Calculated properties

r²SCAN+rVV10 gives a stack of MoS2, MoS2 and WS2 (bottom to top) in AbA BcB CbC stacking (sites lettered from the bottom, anions in capitals, strained to a common lattice) (remark: not checked against measurements) a CBM weight on layer 2 from the bottom of 0.00 % and a CBM weight on layer 3 from the bottom of 0.00 %.
HSE06 on r²SCAN+rVV10 geometries predicts that a stack of α-In2Se3-type In2S3 (fourfold side up), α-In2Se3-type In2S3 (fourfold side up) and α-In2Se3-type In2S3 (fourfold side down) (bottom to top) in AcBbA BaCcB CaAbC stacking (sites lettered from the bottom, anions in capitals) (remark: not checked against measurements; rough, as the gap is nearly or fully closed) has a CBM weight on layer 2 from the bottom of 45 % and a CBM weight on layer 3 from the bottom of 54 %.